Calculated properties

HSE06 run on CsPb2AlTe4 (space group I-42m, No. 121) finished: computed band gap = 0.86 eV
r2SCAN+rVV10 run on Hg2CdZnS4 (space group Pmm2) finished: computed band gap = 0.63 eV
PBE run on Rh2Ga3 (space group P-3m1, No. 164) finished: computed band gap = 0.00 eV
HSE06 run on NaLa16Cu15O16S16 (space group I-42m, No. 121) finished: computed band gap = 3.02 eV